First-principles data

| Compound | System | Theory | Remark | Energy of the transition state relative to the gas-phase reactant [eV] |
|---|---|---|---|---|
| surface reaction HCHO_ads → HCO_ads + H_ads on Ru(0001) with 5.9 × 10¹⁴ cm⁻² of preadsorbed Cl | slab area 1.02 × 10⁻¹⁴ cm² per cell | rev-vdW-DF2 | this method missed its lab check on clean surfaces' barriers; any barrier to entering the layer is left out | -0.72 |
| the reaction Mo((CH3)3CN)2(N(CH3)2)2* → Mo((CH3)3CN)2(N(CH3)2)* + N(CH3)2* on Mo(321) precovered with 3.0 N(CH3)2 per nm² | 1.67 nm² cell | r²SCAN+rVV10//rev-vdW-DF2 | the same calculation in rev-vdW-DF2 missed its lab check on clean surfaces' barriers; any barrier to entering the layer is left out | -0.12 |